Compound; Symmetry; Case; Theory; Remark; Result
TiAuIn; F-43m, No. 216; (100) slab, Au termination above TiIn, from the bulk band edges; r²SCAN; -; electron affinity χ 4.35 eV
Sr2SnS5; P21212, No. 18; (010) slab, S termination above SrS, from the bulk band edges; r²SCAN; -; electron affinity χ 4.19 eV
ordered ZnSe0.75S0.25; P-43m, No. 215; interstitial H atom (H_{i}); HSE06; -; "E(+1/-1) - E_VBM 1.92 eV; E_CBM - E(+1/-1) 0.66 eV"
TaVO5; P4/n, No. 85; (001) slab, O (out of 5 O) termination above Ta, 4 O (out of 5 O) and 2 V; r²SCAN; -; theoretical surface band gap 2.12 eV
Rb3Ac2BiS6; C2/m, No. 12; antisite Bi on the Ac sublattice (BiAc); r²SCAN+rVV10 with HSE06 band edges; further charges may be stable; "E(0/-4) - E_VBM 2.98 eV; E_CBM - E(0/-4) 0.78 eV"
BiIn3S4; Cc, No. 9; interstitial H atom (H_{i}), under the most favorable growth conditions for the defect; r²SCAN+rVV10 with HSE06 band edges; -; E_form (EF at midgap) 0.60 eV
InWO4; Cmmm, No. 65; (010) slab, O termination above InWO2; r²SCAN+U; -; surface formation energy 0.90 J/m²
Ag6Mo10O33; P-1, No. 2; S at the O position (SO), atomic position 2i: 0.04, 0.62, 0.63; r²SCAN with HSE06 band edges; further charges may be stable; "zero-phonon transition energy for electron capture by the q = +1 defect 2.31 eV; reorganization energy for electron capture by the q = +1 defect 0.52 eV; mean phonon energy ħω for electron capture at q = +1 62 meV; classical nonradiative multiphonon (NMP) barrier for electron capture in charge state +1 1.53 eV; emission peak energy for radiative electron capture in charge state +1 1.79 eV; photoluminescence linewidth at 300 K for recombination of a conduction-band electron with the defect in charge state +1 0.46 eV"
TiVF6; Fm-3m; (110) surface, ending in 2 F over TiVF2, from the bulk band edges; HSE06; -; electron affinity χ 4.54 eV
Sr6Al7O16F; I-42d, No. 122; antisite F on the O sublattice (FO), atomic position 16e: 0.07, 0.19, 0.31; DD-RSH-CAM; further charges may be stable; "E(+1/-1) - E_VBM 6.79 eV; E_CBM - E(+1/-1) 0.91 eV"
Sr2ZnBi2; Ibam; (010) surface, ending in Sr over Bi; r²SCAN+rVV10; -; displacement of surface strontium atoms away from the middle of the slab -0.11 Å
low quartz (SiO2); -; C–Hf defect pair (CSi–HfSi); HSE06; "C_Si–Hf_Si(-2) can rearrange into a lower defect; C_Si–Hf_Si(-2) has rearranged away from the named sites; the host may rearrange around C_Si–Hf_Si(-2); C_Si–Hf_Si can rearrange into a lower defect"; net magnetic moment of the defect with charge -2 0 μB
GaAl2As3; Cc, No. 9; C at the As position (CAs), 4a (0.37, 0.25, 0.63), allowed μi giving the lowest defect ΔHf; r²SCAN with HSE06 band edges; -; "charge-state 0 formation energy (EF at the VB maximum) 2.04 eV; charge-state -1 formation energy (EF at the VB maximum) 2.09 eV"
CrThS3; Pnma, No. 62; (100) slab, 2 S termination above Th and S, from the bulk band edges; r²SCAN; -; electron affinity χ 4.36 eV
alpha-Ga2O3; R-3c, No. 167; Al at the Ga position (AlGa); r²SCAN with HSE06 band edges; -; "unpaired electron number in the q = +1 state 1; unpaired electron number in the q = 0 state 0.00"
Ba3ScTe5; P63/mcm, No. 193; (10-11) slab, half a layer of BaTe termination above Te; r²SCAN+rVV10; -; "displacement of surface barium atoms away from the middle of the slab -0.23 Å; displacement of surface tellurium atoms away from the middle of the slab -0.04 Å"
MgCu4Sn-type LaMgNi4; -; (111) slab, half a layer of Mg termination above 3 Ni; r²SCAN; -; electron work function 3.72 eV
Sr3Ga2O6; I4/mmm, No. 139; (001) slab, O termination above Sr, from the bulk band edges; HSE06; -; electron affinity χ 2.22 eV
Si2ON2; Cmc21; B on Si's site, in the growth that favours it most; r²SCAN with HSE06 band edges; further charges may be stable; "charge-state 0 formation energy (EF at the VB maximum) 3.15 eV; charge-state -1 formation energy (EF at the VB maximum) 4.84 eV"
YOF; R-3m; In migration by the vacancy mechanism, rhombohedral, on Y's site, paired with a vacancy of Y, charge -3; r²SCAN; -; "E_mig within the (0 0 1) plane 3.05 eV; maximum E_saddle among steps that move the dopant 1.98 eV; upper limit of the migration energy for three-dimensional diffusion 3.63 eV"
Sn2O(CN2); Pccn; interstitial H; r²SCAN with HSE06 band edges; -; "E(+1/-1) - E_VBM 1.07 eV; E_CBM - E(+1/-1) 0.93 eV"
TiSn2O4; P42/mbc, No. 135; (110) slab, Sn termination above O, from the bulk band edges; r²SCAN; -; VBM depth below vacuum 4.72 eV
Na2UTe2O10; C2/m, No. 12; (001) slab, O termination above Te, from the bulk band edges; r²SCAN; -; VBM depth below vacuum 6.67 eV
Bi6SeO12; R-3, No. 148; (21-34) slab, 2 O termination above 3 O; r²SCAN; -; theoretical surface band gap 1.86 eV